Compound	Space group	System	Theory	Remark	Result
HfN (hafnium mononitride)	Fm-3m, No. 225	$\mathrm{Ni_{N}}$ center, rich limits set by the pure elements or spontaneous vacancies, ignoring other compounds	RPBE on r2SCAN geometries	not checked against measurements	Ni impurity formation energy in the Hf-rich limit, referenced to bulk Ni 1.54 eV; Ni impurity formation energy in the N-rich limit, referenced to bulk Ni 2.31 eV
NiSi (nickel monosilicide)	Pnma, No. 62	F trapped at a vacancy of Si, F next to 3 Ni, including the vacancy's formation, F taken from F2 gas, removed Si referred to the pure element	DFT (r2SCAN)	not checked against measurements	solution energy without ZPE correction -0.21 eV; ZPE-corrected solution energy -0.19 eV
organosilicate glass (SiCOH) with two methyl groups to three Si (modelled as Si27C18O45H54)	-	one N2 molecule, at one cell's lowest site, centred 2.82 Å from the nearest atom of the undisturbed glass, closest contact N to H 2.68 Å	rev-vdW-DF2 on r2SCAN+rVV10 geometries	not checked against measurements; the glass is a bond-switching model	dissolution energy (referenced to the free gas, negative if favorable) -0.23 eV
TiAl (titanium monoaluminide)	P4/mmm, No. 123	F trapped at a vacancy of Ti, F next to 4 Ti, one Al atom moved from its own site to a site of Ti, including the vacancy's formation, F taken from HF with release of H2, removed Ti referred to the pure element	r2SCAN+rVV10 on rescaled r2SCAN geometries	not checked against measurements; run without spin, though r2SCAN would give the crystal moments	solution energy without ZPE correction 1.73 eV; solution energy including r2SCAN zero-point energy 1.67 eV
amorphous Si$_{40}$C$_{44}$H$_{60}$ (SiC:H, [H] = 42 at.%)	-	one HF molecule, at one cell's lowest site, centred 2.49 Å from the nearest atom of the undisturbed glass, closest contact H to H 1.59 Å	PBE0-D3(BJ) on r2SCAN+rVV10 geometries	not checked against measurements; the glass is a bond-switching model	dissolution energy (referenced to the free gas, negative if favorable) -0.37 eV
V$_2$N (divanadium nitride)	P-31m, No. 162	$\mathrm{W_{i}}$ center	RPBE on r2SCAN geometries	not checked against measurements; it pushes an atom of V off its site	impurity formation energy of W with μ_W = E$_{bulk}$(W) 6.27 eV
an extra Ir atom in amorphous Si3N4	-	charge +1, Fermi level at mid-gap, mean over cells' lowest sites	r2SCAN+rVV10 on r2SCAN geometries	not checked against measurements; a learned potential made the glass; the guest binds to a flaw of the glass in some cells	solution energy with bulk iridium as the reference state 2.79 eV; solution energy with a gas-phase Ir atom as reference -4.79 eV
TiN (titanium mononitride)	Fm-3m, No. 225	$\mathrm{Mo_{Ti}}$ center	DFT (r2SCAN)	not checked against measurements	E$_{sol}$(Mo), μ_Mo = E$_{bulk}$(Mo), μ_Ti = E$_{bulk}$(Ti) 3.24 eV
a-SiO$_2$ with one OH per six Si and one extra Zn atom	-	charge 0, mean over cells' lowest sites	HSE06 on r2SCAN geometries	not checked against measurements; the glass is a bond-switching model	solution energy with a gas-phase Zn atom as reference -0.49 eV
NiAl (nickel monoaluminide)	Pm-3m, No. 221	$\mathrm{Ru_{Al}}$ center, rich limits set by the pure elements or spontaneous vacancies, ignoring other compounds	optB86b-vdW on r2SCAN geometries	not checked against measurements	Ru impurity formation energy in the Ni-rich limit, referenced to bulk Ru 0.78 eV; Ru impurity formation energy in the Al-rich limit, referenced to bulk Ru 1.84 eV
CuAl$_2$ (copper dialuminide)	I4/mcm, No. 140	Ar trapped at a vacancy of Cu, Ar next to 11 Al and 3 Cu, one Al atom moved from its own site to a site of Cu, including the vacancy's formation, Ar taken from Ar gas, removed Cu referred to the pure element	r2SCAN+rVV10 on rescaled r2SCAN geometries	not checked against measurements	solution energy without ZPE correction 5.56 eV; solution energy including r2SCAN zero-point energy 5.60 eV
vitreous SiO$_2$	-	one HF molecule, at one cell's lowest site, centred 2.57 Å from the nearest atom of the undisturbed glass, closest contact H to O 1.66 Å	rev-vdW-DF2 on r2SCAN+rVV10 geometries	not checked against measurements; a learned potential made the glass	dissolution energy (referenced to the free gas, negative if favorable) -0.45 eV
amorphous SiBCN with 8 at.% H (Si$_{28}$B$_{24}$N$_{54}$C$_8$H$_{10}$ model)	-	one triplet O2 molecule, at one cell's lowest site, centred 2.66 Å from the nearest atom of the undisturbed glass, closest contact O to H 2.27 Å	r2SCAN+rVV10	not checked against measurements; the glass is a bond-switching model; the search can miss sites where the gas takes an electron or reacts; another electronic state may be lower; a lower site may be missing	dissolution energy (referenced to the free gas, negative if favorable) -0.33 eV; ΔZPE of dissolution 0.01 eV
PtAl$_2$ (platinum dialuminide)	Fm-3m, No. 225	H trapped at a vacancy of Al, H next to 1 Pt and 1 Al, including the vacancy's formation, H taken from H2 gas, removed Al referred to the pure element	r2SCAN+rVV10 on rescaled r2SCAN geometries	not checked against measurements	solution energy without ZPE correction 2.52 eV; solution energy including r2SCAN zero-point energy 2.54 eV
Ti (titanium)	P6$_3$/mmc, No. 194	$\mathrm{Ag_{Ti}}$ center	optB86b-vdW on r2SCAN geometries	not checked against measurements	impurity formation energy of Ag with μ_Ag = E$_{bulk}$(Ag) 0.22 eV
single interstitial Co atom in a-HfSiO$_4$	-	charge +1, Fermi level at mid-gap, mean over cells' lowest sites	PBEsol on r2SCAN geometries	not checked against measurements; a learned potential made the glass	solution energy with bulk cobalt as the reference state 2.07 eV; solution energy with a gas-phase Co atom as reference -3.75 eV
single interstitial Al atom in a-AlN	-	charge +1, Fermi level at mid-gap, mean over cells' lowest sites	HSE06 on r2SCAN geometries	not checked against measurements; a learned potential made the glass; an electronic state is unsure	solution energy with a gas-phase Al atom as reference -3.66 eV
Mo$_3$Al	Pm-3n, No. 223	$\mathrm{O_{i}}$ center, most stable site, O next to 1 Al and 3 Mo, O taken from O2 gas	DFT (r2SCAN)	not checked against measurements	solution energy without ZPE correction -0.06 eV; ZPE-corrected solution energy 0.00 eV
NbAl3	I4/mmm	O trapped at a vacancy of Nb, O next to 4 Al, including the vacancy's formation, O taken from O2 gas, removed Nb referred to the pure element	PBEsol on rescaled r2SCAN geometries	not checked against measurements	solution energy without ZPE correction -0.98 eV; solution energy including r2SCAN zero-point energy -0.97 eV
Al$_3$Sc (scandium trialuminide)	Pm-3m, No. 221	$\mathrm{I_{i}}$ center, most stable site, I takes a site of Al and pushes that atom out, I next to 10 Al and 4 Sc, host Al displaced off the lattice sites, I taken from I2 gas	PBEsol on rescaled r2SCAN geometries	not checked against measurements; the small cell strains the interstitial, raising its energy	solution energy without ZPE correction 5.17 eV; solution energy including r2SCAN zero-point energy 5.18 eV
TaC	Fm-3m	F trapped at a vacancy of Ta, F next to 5 Ta and 7 C, host C displaced off the lattice sites, including the vacancy's formation, F taken from HF with release of H2, removed Ta referred to the pure element	r2SCAN+rVV10 on rescaled r2SCAN geometries	not checked against measurements	solution energy without ZPE correction 6.02 eV; solution energy including r2SCAN zero-point energy 5.94 eV
extra Ca atom in organosilicate glass (SiCOH) with one methyl group to three Si	-	charge +2, Fermi level at mid-gap, mean over cells' lowest sites	HSE06 on r2SCAN geometries	not checked against measurements; the glass is a bond-switching model	solution energy with a gas-phase Ca atom as reference -3.46 eV
RuSi (ruthenium monosilicide)	Pm-3m, No. 221	$\mathrm{S_{i}}$ center, most stable site, S next to 2 Si and 4 Ru, S taken from H2S with release of H2	DFT (r2SCAN)	not checked against measurements; the small cell strains the interstitial, raising its energy	solution energy without ZPE correction 6.92 eV; ZPE-corrected solution energy 6.86 eV
RuAl	Pm-3m	Ge on Al's site	RPBE on r2SCAN geometries	not checked against measurements	E$_{sol}$(Ge), μ_Ge = E$_{bulk}$(Ge), μ_Al = E$_{bulk}$(Al) 0.51 eV